Computed values

a-SiO2 (4.1 OH/nm²), reaction O-[C3H9Si]* + MoO2Cl2 → O-MoO2Cl* + [C3H9Si]Cl at a full inhibitor layer of (diethylamino)trimethylsilane (bound by SiMe3(NEt2) + H* → SiC3H9* + C4H11N; 2.8 per nm²), less one molecule per cell,, A = 1.45 nm², P = 10 Pa | transition-state theory on r2SCAN+rVV10 (remark: not checked against measurements; one patch of a glass that a learned potential made; the slab has a lower form; with estimated vibrations) | log10(A / s⁻¹) for the reaction from the adsorbed state at 400 °C 13.2 | log10 of the rate constant from the adsorbed state in s⁻¹ at 400 °C 1.7
pristine TiN(100), reaction MoO2Cl2 → MoO2Cl* + Cl* at a full inhibitor layer of butylamine (bound by BuNH2 → C4H10N* + ½ H2; 5.6 per nm²), A = 1.78 nm², P = 10 Pa | transition-state theory on r2SCAN+rVV10 (remark: not checked against measurements; from a constrained structure, not a true saddle; the inhibitors move aside, over an unknown barrier; the rate leaves out the wait in a deeper state, so may be far too fast; the top may be a constrained point on the way into the layer; with estimated vibrations) | log10(A / s⁻¹) for the reaction from the adsorbed state at 400 °C 12.2 | log10 of the rate constant from the adsorbed state in s⁻¹ at 400 °C 10.2
a-Al2O3 (7.2 OH/nm²), reaction O-H* + MoCp2H2 → O-MoH2(C5H5)* + CpH (MoCp2H2 = bis(cyclopentadienyl)dihydridomolybdenum) at a full inhibitor layer of acetic acid (bound by AcOH + OH* → C2H3O2* + H2O; 5.4 per nm²), A = 1.11 nm², P = 10 Pa | transition-state theory on r2SCAN+rVV10 (remark: not checked against measurements; one patch of a glass that a learned potential made; the reference layer relaxed to a lower form; the slab has a lower form; with estimated vibrations) | log10(A / s⁻¹) for the reaction from the adsorbed state at 250 °C 12.3 | log10 of the rate constant from the adsorbed state in s⁻¹ at 250 °C -27.1
clean (111) surface of copper, reaction Hacac → C5H7O2* + H* (by C-H scission; Hacac = acetylacetone (enol)), A = 0.88 nm², P = 10 Pa | transition-state theory on r2SCAN+rVV10 (remark: this method missed its lab check on sticking probabilities) | log10(A / s⁻¹) for the reaction from the adsorbed state at 250 °C 11.2 | log10 of the rate constant from the adsorbed state in s⁻¹ at 250 °C 4.3
clean (110) surface of tungsten, reaction HfCp(NMe2)3 → Hf(C5H5)(NMe2)2* + NMe2* (HfCp(NMe2)3 = (cyclopentadienyl)tris(dimethylamido)hafnium) at a full inhibitor layer of butylphosphonic acid (bound by BuPO3H2 → PC4H10O3* + ½ H2; 5.4 per nm²), less one molecule per cell,, A = 1.48 nm², P = 10 Pa | transition-state theory on r2SCAN+rVV10 (remark: not checked against measurements; a surface atom is drawn up, over an unknown barrier; from a constrained structure, not a true saddle; the inhibitors move aside, over an unknown barrier; the reference layer relaxed to a lower form; with estimated vibrations) | log10(A / s⁻¹) for the reaction from the adsorbed state at 250 °C 8.2 | log10 of the rate constant from the adsorbed state in s⁻¹ at 250 °C -87.5
clean (0001) surface of ruthenium, reaction Hacac → acac* + H* (by O-H scission; Hacac = acetylacetone (enol)), A = 1.01 nm², P = 10 Pa | transition-state theory on r2SCAN+rVV10 (remark: this method missed its lab check on sticking probabilities; with estimated vibrations) | log10(A / s⁻¹) for the reaction from the adsorbed state at 250 °C 13.0 | log10 of the rate constant from the adsorbed state in s⁻¹ at 250 °C 3.7
a-HfO2 (6.7 OH/nm²), reaction O-H* + HfCp(NMe2)3 → O-Hf(C5H5)(NMe2)2* + HNMe2 (HfCp(NMe2)3 = (cyclopentadienyl)tris(dimethylamido)hafnium) at a full inhibitor layer of methanesulfonic acid (bound by MeSO3H + OH* → CH3SO3* + H2O; 4.2 per nm²), A = 1.19 nm², P = 10 Pa | transition-state theory on r2SCAN+rVV10 (remark: not checked against measurements; a higher saddle may lie on the way; an unconfirmed saddle; one patch of a glass that a learned potential made; with estimated vibrations) | log10(A / s⁻¹) for the reaction from the adsorbed state at 250 °C 8.1 | log10 of the rate constant from the adsorbed state in s⁻¹ at 250 °C -16.5
a-Si3N4 with an areal density of 4.3 per nm² for NH2 and 4.3 per nm² for NH, reaction Mo(CO)6 → MoC6O6(NH2)* (in which the surface's Si-N bond parts, with what it took from the surface in brackets) at a full inhibitor layer of hexafluoroacetylacetone (enol) (bound by Hhfac + NH2* → C5HO2F6* + NH3; 1.7 per nm²), less one molecule per cell,, A = 1.16 nm², P = 10 Pa | transition-state theory on r2SCAN+rVV10 (remark: not checked against measurements; its edge-sharing tetrahedra may be unusually reactive; one patch of a glass that a learned potential made; the slab has a lower form; with estimated vibrations) | log10(A / s⁻¹) for the reaction from the adsorbed state at 250 °C 10.5 | log10 of the rate constant from the adsorbed state in s⁻¹ at 250 °C -3.8